First-principles data

formula; space group; theory; E_form [eV/atom]; experiment
infinite-layer LaNiO2; -; DFT (PBE); -2.15; -
orthorhombic CuFe2S3; -; r2SCAN+D4; -0.58; -
monoclinic barium orthotitanate; -; DFT (LDA); -3.33; formation enthalpy = -3.333 eV/atom (298 K)
tetragonal CsAuBr3 perovskite; I4/mmm; SCAN; -1.03; -
orthorhombic yttrium orthoferrite; Pnma, #62; revPBE; -2.28; -
NiSO4 (nickel sulfate); Cmcm, #63; r2SCANh; -1.54; formation enthalpy = -1.539 eV/atom (298 K, dissociation pressure)
Pb2NbO2(SeO3)2Cl; P21; BLYP; -1.49; -
RhSn2; I4/mcm, #140; HSE06+D3; -0.66; -